{"compound": "AgHg2AlTe4", "space_group": "I-4", "system": "(101) surface", "method": "r²SCAN+rVV10", "γ_surf [J/m2]": 0.39}